Simulation summary

Compound & Symmetry & System & Method & Remark & Surface energy γ [J m⁻²] \\
\hline
(001) rock salt indium monotelluride surface & - & 9.2 Å film & PBEsol & doubtful & 0.3 \\
(11-20) As2Ga3P surface & P3m1 & 5.9 Å film & r2SCAN+D3(BJ) & doubtful: it includes the strain energy of another functional's geometry & 1.0 \\
GaAl2N3 & P3m1 & (11-20) surface, 4.7 Å film & PBEsol & - & 2.3 \\
Zn5S3Se2 & R3m & (11-20) surface, 3.9 Å film & PET-OMat-S (machine-learned potential) & - & 0.3 \\
(110) CuAu-type BiLi surface & - & 18.8 Å film & PBEsol & doubtful & 0.5 \\
(100) Cu2Pd5 surface & C2/m & 16.4 Å film & PBEsol & doubtful: it includes the strain energy of another functional's geometry & 1.8 \\
(100) Ag2NiSn surface & P4/nmm & 4.2 Å film & WC & doubtful: it includes the strain energy of another functional's geometry & 1.1 \\
TiTaGeSi3 & C2 & (100) surface, 8.4 Å film & AM05 & doubtful: it includes the strain energy of another functional's geometry & 2.1 \\
(11-20) BeCdSSe surface & R3m & 5.8 Å film & TPSS & doubtful: it includes the strain energy of another functional's geometry & 0.3 \\
(10-10) wurtzite boron phosphide surface & - & 5.5 Å film & TPSS & doubtful: it includes the strain energy of another functional's geometry & 1.4 \\
(001) pyrite-type palladium diselenide surface & - & 6.3 Å film & PBE & - & 0.2 \\
(010) PtSiTi surface & Pnma & 3.8 Å film & PET-OMat-S (machine-learned potential) & - & 2.0 \\